Computed values

| Formula | Symmetry | Case | Method | Calculated E_gap [eV] | expt. |
|---|---|---|---|---|---|
| Mg6LaHf | P4/mmm | - | LDA+SOC | 0.00 | - |
| ordered Ge0.125Si0.875 | Pm, #6 | - | GFN1-xTB (tight binding) | 0.32 | - |
| rhombohedral graphite (C) | R-3m | -3.6% biaxial strain in the (0001) plane, other dimensions held | rev-vdW-DF2 | 0.00 | unstrained C (diamond, Fd-3m): band gap 5.5 eV (bulk) |
| Li2CdSnSe2Te2 | C2, #5 | - | DFT (r2SCAN) | 1.40 | - |
| wurtzite boron arsenide | P6_3mc, #186 | - | TASK | 1.57 | BAs (F-43m): band gap 1.8 eV (approximate value) |
| In5SnSb3Te | P1 | -1.2% uniaxial strain along [010] | hybrid DFT (HSE06) | 0.25 | - |
| Cu | R-3m | - | hybrid DFT (HSE06) | 0.00 | Cu (phase not stated): band gap 0 eV (a metal, no gap) |
| Ge3C | P-4m2, #115 | - | r²SCAN+SOC | 0.00 | - |
| YSc2InN | P4/mmm, #123 | +0.75% uniaxial strain along [110] | DFT (LDA) | 0.00 | - |
| MgPtO3 | Cmcm | - | DFT (PBEsol) | 1.47 | - |
| SrAl4S7 | C2/c, #15 | -2% uniaxial strain along [010] | hybrid DFT (HSE06) | 3.89 | - |
| Zr2CoGe | P2_1/m, #11 | - | MS0 | 0.00 | - |
| Tl2AgIrCl6 | P-3m1, #164 | on the lattice of Cs2AgIrCl6 | hybrid DFT (HSE06) | 3.30 | - |
| BaSrCu3O5 | Amm2 | -2% biaxial strain in the (001) plane | hybrid DFT (HSE06) | 0.00 | - |
| LaAlIn2O6 | R-3, #148 | - | r²SCAN+rVV10 | 3.06 | - |
| Hf4PtPd | P4/mmm | +1.2% uniaxial strain along [001] | hybrid DFT (HSE06) | 0.00 | - |